oxygen vacancy (V_O) close to the interface between amorphous SiO2 and amorphous InGaZnO4, 1.3 Å from interface 1 in a-InGaZnO4, coordinated by 1 Ga and 2 In | r²SCAN (remark: one site in one model; a metastable level in HSE06; the glass itself may hold the carrier; not converged with the cell's size; the same calculation in HSE06 missed its lab check) | E(+1/0) − EV, with EV of amorphous InGaZnO4 1.20 eV
nitrogen on the oxygen site with added hydrogen near the interface of a-Al2O3 on a-InGaZnO4, 2.5 Å from interface 1 on the amorphous InGaZnO4 side | r²SCAN (remark: one site in one model; the glass itself may hold the carrier; the passivant doesn't stay bonded at the defect; includes a wider rearrangement of the stack; the same calculation in HSE06 missed its lab check) | E(+4/0) − EV, with EV of amorphous InGaZnO4 0.70 eV